DFT results

formula & symmetry & system & functional & ionization potential (IP) [eV] & measured \\
\hline
trigonal barium antimonate (11-20) & P-31m & thickness t = 5.4 Å & r2SCAN meta-GGA & 6.46 & - \\
trigonal Hg3S2Te (11-20) & P3m1 & thickness t = 8.8 Å & r2SCAN meta-GGA & 5.48 & - \\
indium phosphide (110) & - & thickness t = 6.3 Å & DFT (PBE) & 5.22 & ionisation energy = 5.69 eV ((110) face, photothreshold) \\
rhombohedral cesium hexafluoroantimonate (11-20) & R-3 & thickness t = 11.3 Å & HSE06@PBE & 11.31 & - \\